Simulation summary

PBEsol+D3(BJ) run on LiMgP (R-3m) finished: formation enthalpy = -0.77 eV per atom
PBEsol run on HfTi3Ga4Sb4 (I4mm) finished: average volume per atom = 19.2 Å³ per atom
HISS run on LaSeO3F (P2_1/m) finished: calculated direct gap Eg,dir = 6.664 eV
HSE06 run on Li3InAg2At6 (P31m) finished: formation enthalpy = -0.99 eV per atom
r2SCAN run on MoNi2Al (P4/mmm) finished: unit-cell parameter a = 2.680 angstrom, cell parameter along the c axis = 6.831 angstrom, density = 8.133 g/cm³, mean nearest-neighbour distance = 2.502 angstrom
PET-MAD-S 1.6 (machine-learned potential) run on BaCdGaGe2 (I-4m2) (remark: doubtful: it relaxed to a cell whose proportions differ from the given one's by over 8%) finished: G_VRH = 14.40 GPa, isotropic Young's modulus in the Voigt–Reuss–Hill (VRH) scheme = 39.33 GPa, elastic tensor component C11 = 62.58 GPa, elastic tensor component C12 = 38.91 GPa, elastic tensor component C13 = 44.44 GPa, elastic tensor component C33 = 57.95 GPa
PET-OMat-S (machine-learned potential) run on AgAuSn2 (P4/mmm) finished: average volume per atom = 22.5 Å³ per atom
rVV10 run on ZrV2S2Se4 (C2) finished: average volume per atom = 21.7 Å³ per atom
r2SCAN run on LaInOSe2 (P4/nmm) finished: average volume per atom = 23.1 Å³ per atom
PBEsol run on WRuCoNi (Pmmm), +1% biaxial strain in the (001) plane finished: lowest zone-centre optic mode frequency (negative when imaginary) = 117.8 1/cm
r2SCAN run on Ba2AuO2I (R-3m) finished: average volume per atom = 28.8 Å³ per atom
HSE06 run on CaYAuAg (F-43m) finished: average volume per atom = 23.9 Å³ per atom